Calculated properties

1. OsAl (space group Pm-3m), I trapped at a vacancy of Os, I next to 8 Al and 6 Os: r2SCAN Bader charge on I -0.67 e, volume of the I atom's Bader basin 22.1 Å3